{"formula": "tetragonal Mo2N(001) grown on cubic CrN(100)", "xc": "r2SCAN+rVV10", "remark": "this method failed a lab check: work of separation", "work of interfacial separation [J/m^2]": 3.96}